Compound & Space group & System & Functional & Remark & Substitution energy E_sub [eV] \\
\hline
tetragonal Al4Ni2CoRu & P4/mmm, #123 & iridium dopant on a ruthenium site (Ir_Ru), 1 out of 4 & r2SCAN meta-GGA & doubtful: it includes the strain energy of another functional's geometry & -0.39 \\
monoclinic Ta3Si5C8 & Pm, #6 & gallium dopant on a silicon site (Ga_Si) (site 4 of 5), 1 out of 10 & DFT (PBEsol) & - & 0.55 \\
orthorhombic Ag3Au13 & Amm2, #38 & lithium dopant on a silver site (Li_Ag) (next to 2 Ag and 10 Au), 1 out of 6 & HSE06 hybrid DFT & doubtful: it includes the strain energy of another functional's geometry & -1.06 \\
tetragonal AlNi4PdP & P4/mmm, #123 & germanium dopant on an aluminum site (Ge_Al), 1 out of 4 & r2SCAN meta-GGA & - & 1.30 \\
T′-La2CuO4 & I4/mmm & Sb substituting for Cu, 1 in 5 & r²SCAN+D3(BJ)-ATM & - & -0.49 \\
MoSi2-type AlCr2 & - & zinc dopant on an aluminum site (Zn_Al), 1 out of 9 & r²SCAN+rVV10 & - & 0.90 \\
monoclinic HgCd3Mg2S6 & Cm, #8 & antimony dopant on a sulfur site (Sb_S) (next to 3 Cd and 1 Mg), 1 out of 18 & r2SCAN meta-GGA & - & 3.21 \\
cubic ordered Hg0.25Zn0.75S & P-43m, #215 & cadmium dopant on a mercury site (Cd_Hg), 1 out of 4 & HSE06 hybrid DFT & - & -1.07 \\
monoclinic tricalcium divanadate & C2/m, #12 & tin dopant on a calcium site (Sn_Ca) (site 2 of 2), 1 out of 12 & r²SCAN+rVV10 & - & 5.06 \\
FeB4 & Pnnm & Cu substituting for Fe, 1 in 8 & HSE06 hybrid DFT & - & 2.48 \\
tetragonal In3P2As & P-4m2, #115 & tin dopant on an indium site (Sn_In) (site 2 of 3), 1 out of 24 & DFT (PBEsol) & - & 0.85 \\
MnTiF6 & Fm-3m & Cl substituting for F, 1 in 24 & HSE06 hybrid DFT & - & 2.76 \\
hexagonal Al10Mn3 & P63/mmc, #194 & silicon dopant on an aluminum site (Si_Al) (13-fold site), 1 out of 20 & DFT (PBEsol) & - & 0.25 \\
triclinic Si6CSn4Ge & P1, #1 & arsenic dopant on a tin site (As_Sn) (site 2 of 4), 1 out of 12 & r²SCAN+D3(BJ)-ATM & doubtful: it includes the strain energy of another functional's geometry & 0.38 \\
orthorhombic sodium triniobate & Pmmn, #59 & hafnium dopant on a niobium site (Hf_Nb) (4-fold site), 1 out of 12 & r2SCAN meta-GGA & - & 0.59 \\
monoclinic bismuth orthoborate & P21/c, #14 & selenium dopant on an oxygen site (Se_O) (site 1 of 3), 1 out of 24 & DFT (PBEsol) & - & 4.03 \\
trigonal tantalum disilicide & P3212, #153 & magnesium dopant on a tantalum site (Mg_Ta), 1 out of 9 & r2SCAN meta-GGA & - & 2.79 \\
orthorhombic Cd2GeAs4 & Pnma, #62 & tantalum dopant on a cadmium site (Ta_Cd), 1 out of 8 & DFT (PBEsol) & doubtful & 1.19 \\
RbYIn2Cl6 & R3 & Br substituting for Cl (site 2 of 2), 1 in 24 & r2SCAN meta-GGA & - & 0.41 \\
orthorhombic ordered HgS0.125Te0.875 & Fmm2, #42 & silver dopant on a mercury site (Ag_Hg) (site 2 of 4), 1 out of 16 & DFT (PBEsol) & - & 0.44 \\
SrCuGa2Al & I-4m2 & Cd substituting for Ga, 1 in 10 & DFT (PBEsol) & - & 0.66 \\
tetragonal SnZn4GeO8 & I-4m2, #119 & cadmium dopant on a zinc site (Cd_Zn), 1 out of 8 & HSE06 hybrid DFT & doubtful: it includes the strain energy of another functional's geometry & 1.21 \\
trigonal Zn7MgS5Se3 & P3m1, #156 & tellurium dopant on a sulfur site (Te_S) (site 5 of 5), 1 out of 15 & DFT (PBEsol) & - & 1.07 \\
Hf2Ta4C5 & C2/m & B substituting for C (next to 6 Hf), 1 in 15 & r²SCAN+rVV10 & doubtful: it includes the strain energy of another functional's geometry & 0.79 \\
monoclinic Ti5MgN6 & C2/m, #12 & molybdenum dopant on a titanium site (Mo_Ti) (site 3 of 3), 1 out of 15 & PET-OMAD-S (machine-learned potential) & - & 2.93 \\
WC-type NbN & P-6m2 & La substituting for Nb, 1 in 18 & r2SCAN meta-GGA & - & 3.94 \\
post-perovskite magnesium metagermanate & - & titanium dopant on a magnesium site (Ti_Mg), 1 out of 6 & vdW-DF-C09 & doubtful: it includes the strain energy of another functional's geometry & 1.50 \\
Mg3PtAl3Ge2 & P-62m & Sb substituting for Ge, 1 in 6 & MS-PBEl & doubtful: it includes the strain energy of another functional's geometry & 0.23 \\
Ba2MgGa4Al3 & C222 & Pb substituting for Ga (site 3 of 3), 1 in 12 & r2SCAN meta-GGA & - & 0.10 \\
BaPd2Al3 & Cmcm & Ag substituting for Pd, 1 in 8 & optB88-vdW & doubtful: it includes the strain energy of another functional's geometry & 1.36 \\
tetragonal AuNiPdMn & I-4m2, #119 & platinum dopant on a nickel site (Pt_Ni), 1 out of 8 & MACE-MPA-0 (machine-learned potential) & - & -0.37 \\
monoclinic Zn8LaMg4 & C2/m, #12 & manganese dopant on a magnesium site (Mn_Mg), 1 out of 8 & PET-OMat-S (machine-learned potential) & - & 0.65 \\